{"compound": "otherwise H-terminated Si(110)", "system": "reaction SiCl4(g) → SiCl3* + Cl* (dissociative adsorption) at two top atoms that surface each other across a trough (bare Si and bare Si), 1.25 nm² cell", "method": "r²SCAN+rVV10", "remark": "this method missed its lab check on barriers", "activation barrier relative to the adsorbed state [eV]": 0.66, "TS energy vs. separated reactants [eV]": 0.34, "activation energy of the reverse reaction [eV]": 2.55, "ΔE‡_overall, largest rise from any state to a subsequent one [eV]": 0.66}